DFT results

## CuZnSi2O6 (C2/c, No. 15)
r²SCAN shifted to the HSE06 gap results
refractive index at 589 nm (at 13° from a): 1.68
refractive index at 589 nm (along b): 1.69
refractive index at 589 nm (at 35° from c): 1.75